{"compound": "rutile VO2", "space_group": "P42/mnm", "method": "DFT-PBEsol", "magnetization M [Bohr magnetons per atom]": 0.33}
{"compound": "cubic BaNbO₃", "method": "DFT-HSE06", "DOS near EF (about ±0.4 eV) [states/eV per atom]": 0.212}
{"compound": "Ti2CuAl3", "space_group": "P-6m2", "method": "DFT-HSE06", "theoretical Eg [eV]": 0.00}
{"compound": "GaNbO4", "space_group": "P2/c", "method": "r2SCANh", "theoretical Eg [eV]": 4.54}
{"compound": "CuInSeS", "space_group": "Pmm2, No. 25", "system": "(1+1) SL", "method": "DFT-r2SCAN", "heat of formation [eV atom⁻¹]": -0.60}
{"compound": "Tl₂Ag₂SeS", "space_group": "P4mm, No. 99", "system": "(1+1) SL", "method": "DFT-HSE06", "density [g/cm3]": 7.973, "average distance from each atom to its closest neighbor [angstrom]": 2.880, "lattice parameter a [angstrom]": 4.287, "c [angstrom]": 8.335, "average distance d_avg from Se to the 4 nearest atoms [angstrom]": 2.787, "average distance d_avg from S to the 4 nearest atoms [angstrom]": 2.680}
{"compound": "Fe₄Co₂MnNi", "space_group": "Pmmm, No. 47", "system": "(1+1) SL", "method": "DFT-PBEsol", "remark": "doubtful", "heat of formation [eV atom⁻¹]": 0.02}
{"compound": "CaYSeS", "space_group": "P4/mmm, No. 123", "system": "(1+1) SL", "method": "MACE-MPA-0 (machine-learned potential)", "stiffness matrix element C44 [GPa]": 32.85, "highest phonon frequency at q = 0 for the cell used in the calculation [cm^-1]": 232.8, "Voigt-Reuss-Hill Poisson ratio ν_VRH": 0.232, "longitudinal wave velocity of the polycrystalline aggregate [km s⁻¹]": 5.436, "shear sound speed (polycrystalline) [km s⁻¹]": 3.209, "Debye temperature ΘD from the average sound velocity [K]": 369.6}